Fe2OBr (space group P4/mmm)
functional: r2SCAN+rVV10
mass density: 5.44 g cm⁻³
energy above the lowest-energy combination of other phases: 392 meV per atom
cohesive energy per atom: 4.15 eV per atom
DOS at EF: 0.24 per eV per atom

Cs2MgGe4 (space group F-43m)
functional: r²SCAN
mass density: 4.28 g cm⁻³
energy above the lowest-energy combination of other phases: 43 meV per atom
cohesive energy per atom: 2.89 eV per atom

sodium copper manganese selenide NaCuMnSe₂ (space group P3m1)
functional: r²SCAN
mass density: 4.79 g cm⁻³
energy above the lowest-energy combination of other phases: -10 meV per atom
cohesive energy per atom: 3.50 eV per atom

CaTeO3 (space group P63mc)
functional: PBE
mass density: 3.63 g cm⁻³
energy above the lowest-energy combination of other phases: 43 meV per atom
cohesive energy per atom: 4.65 eV per atom

intermetallic Hf₆CoBe₂ (space group Immm)
functional: r²SCAN
mass density: 11.69 g cm⁻³
energy above the lowest-energy combination of other phases: 307 meV per atom
cohesive energy per atom: 5.46 eV per atom
DOS at EF: 0.91 per eV per atom

ClI₃PdRb₂ (space group Amm2)
functional: r2SCAN+rVV10
mass density: 4.14 g cm⁻³
energy above the lowest-energy combination of other phases: 34 meV per atom
cohesive energy per atom: 2.91 eV per atom

Cs2CoCl4 (space group Pnma)
functional: r²SCAN
mass density: 3.31 g cm⁻³
cohesive energy per atom: 3.42 eV per atom
lab value: density 3.34 g/cm³ (K2SO4 type, electron diffraction)

BaO₆PoRa₂ (space group Fm3̄m)
functional: PBEsol
mass density: 8.08 g cm⁻³